DFT-PBEsol predicts that K2PtCl6-type RuK₂Br₆ has a density of states within about 0.4 eV of the Fermi level of 0.473 states/eV per atom, a spin polarisation near the Fermi level of -68.75 % and a largest spin moment on one atom of 1.324 μB.